[BEEF-vdW on rev-vdW-DF2 geometries] pristine (111) face of Cu2O, ordered monolayer of the carboxylic acid C13H23F3O2 (R-COOH → RCOO* + H*, R = 12,12,12-trifluorododecyl, H* on a surface anion), 3.23 molecules per nm², 1 per cell (remark: this kind of calculation missed its lab check; such changes were mostly too negative; a non-stoichiometric surface may be more stable; protons moved, so the layer isn't quite the equation's product; includes a rearrangement of the surface): ΔΦ (vacuum level shift, no band bending) = -0.45 eV
[optB88-vdW on rev-vdW-DF2 geometries] pristine Ru(0001), ordered monolayer of the amine C4H11N (R-NH2 → RNH2*, R = butyl), 3.97 molecules per nm², 1 per cell (remark: this kind of calculation missed its lab check; such changes were mostly too negative; noisy by about 0.05 eV): work function difference (coated minus uncoated) = -2.68 eV
[rev-vdW-DF2] bare (-111)-oriented monoclinic HfO2 surface, ordered monolayer of the amine C4H11N (R-NH2 → RNH2*, R = butyl), 2.29 molecules per nm², 1 per cell (remark: this kind of calculation missed its lab check; such changes were mostly too negative): ΔΦ (vacuum level shift, no band bending) = -1.43 eV
[BEEF-vdW on rev-vdW-DF2 geometries] pristine Mo(110), ordered monolayer of the alkyne C20H38 (R-C≡CH → RCC* + ½ H2, R = octadecyl), 4.77 molecules per nm², 1 per cell (remark: this kind of calculation missed its lab check; such changes were mostly too negative): work function difference (coated minus uncoated) = -0.70 eV
[optB88-vdW on rev-vdW-DF2 geometries] bare Cu(100), ordered monolayer of the thiol C12H26S (R-SH → RS* + ½ H2, R = dodecyl), 4.51 molecules per nm², 2 per cell (remark: this kind of calculation missed its lab check; without the metal adatoms that real thiolates bind; such changes were mostly too negative; noisy by about 0.05 eV): work function difference (coated minus uncoated) = -1.87 eV
[optB88-vdW on rev-vdW-DF2 geometries] Si(111), with one H on each top Si atom, ordered monolayer of the alkyne C14H26 (Si-H* + R-C≡CH → Si-CH=CHR*, R = dodecyl), 3.13 molecules per nm², 2 per cell (remark: this kind of calculation missed its lab check; such changes were mostly too negative): ΔΦ (vacuum level shift, no band bending) = -0.85 eV
[rev-vdW-DF2] bare (001)-oriented monoclinic WO3 surface, ordered monolayer of the phosphonic acid C12H27O3P (R-PO(OH)2 → RPO3H* + H*, R = dodecyl, H* on a surface anion), 3.69 molecules per nm², 2 per cell (remark: this kind of calculation missed its lab check; such changes were mostly too negative; protons moved, so the layer isn't quite the equation's product): ΔΦ (vacuum level shift, no band bending) = -2.03 eV
[rev-vdW-DF2] bare anatase TiO2(101) slab, ordered monolayer of the thiol C11H24S (R-SH → RS* + H*, R = undecyl, H* on a surface anion), 2.58 molecules per nm², 1 per cell (remark: this kind of calculation missed its lab check; such changes were mostly too negative; protons moved, so the layer isn't quite the equation's product): ΔΦ (vacuum level shift, no band bending) = -1.32 eV
[r²SCAN+rVV10 on rev-vdW-DF2 geometries] pristine Au(111), ordered monolayer of the alkyne C20H38 (R-C≡CH → RCC* + ½ H2, R = octadecyl), 4.58 molecules per nm², 1 per cell (remark: this kind of calculation missed its lab check; such changes were mostly too negative; without the herringbone reconstruction): work function difference (coated minus uncoated) = -2.16 eV
[optB88-vdW on rev-vdW-DF2 geometries] bare Ag(111), ordered monolayer of the thiol C8H18S (R-SH → RS* + ½ H2, R = octyl), 3.97 molecules per nm², 2 per cell (remark: this kind of calculation missed its lab check; without the metal adatoms that real thiolates bind; such changes were mostly too negative; noisy by about 0.05 eV): work function difference (coated minus uncoated) = -0.72 eV
[r²SCAN+rVV10 on rev-vdW-DF2 geometries] pristine Co(0001), ordered monolayer of the sulfonic acid C4H10O3S (R-SO3H → RSO3* + ½ H2, R = butyl), 3.81 molecules per nm², 1 per cell (remark: this kind of calculation missed its lab check; such changes were mostly too negative): work function difference (coated minus uncoated) = -0.60 eV
[r²SCAN+rVV10 on rev-vdW-DF2 geometries] pristine W(110), ordered monolayer of the phosphonic acid C8H19O3P (R-PO(OH)2 → RPO3* + H2, R = octyl), 4.04 molecules per nm², 2 per cell (remark: this kind of calculation missed its lab check; such changes were mostly too negative): work function difference (coated minus uncoated) = -1.73 eV